Crystal; Space group; System; Method; Remark; Result
SrRhCoO6; P312; neutral missing oxygen atom, periodic cell with 27 atoms; GGA-PBEsol; doubtful; "D(E) averaged from about 0.4 eV below to about 0.4 eV above EF 0.709 states/eV per atom; spin polarization near the Fermi level -4.36 %; total spin magnetic moment of the cell 0.146 Bohr magnetons; highest spin magnetic moment among all atomic sites 0.522 Bohr magnetons"
Nb3MoCN2; Immm; -; vdW-DF3-opt2; doubtful: it includes the strain energy of another functional's geometry; formation energy per atom -0.90 eV per atom